Computed values

Crystal  Space group  Functional  Remark  Calculated band gap [eV]  measured
trirutile copper(II) tantalate  -  HSE06 hybrid DFT  -  2.2  CuTa2O6 (phase not stated): band gap 2.4 eV (approximate)
triclinic RbBrCl$_4$  P$\bar{1}$  HSE06 hybrid DFT  -  3.1  -
monoclinic HfY$_2$O$_5$  C2/c  HSE06 hybrid DFT  -  6.2  -
monoclinic Sn$_2$ZrF$_8$  C2/m  HSE06 hybrid DFT  -  5.1  -
orthorhombic In$_5$Ag$_6$La$_3$  Immm  r2SCAN meta-GGA  -  0.0  -
tetragonal GaCo$_3$  I4/mmm  HSE06 hybrid DFT  -  0.0  -
trigonal Tc$_2$FeRbO$_8$  P$\bar{3}$m1  HSE06 hybrid DFT  -  0.0  -
trigonal Au$_2$AcYSi$_2$  P$\bar{3}$m1  r2SCAN meta-GGA  -  0.0  -
hexagonal NiDyP  P6$_3$/mmc  HSE06 hybrid DFT  4f levels left out  0.0  -
cubic NiCs$_2$Cl$_6$  Fm$\bar{3}$m  r2SCAN+U+rVV10  -  0.9  -
tetragonal Zr$_3$Si$_2$  P4/mbm  r2SCAN meta-GGA  -  0.0  -
diopside (calcium magnesium disilicate)  -  GW (G₀W₀@r2SCAN)  -  8.5  -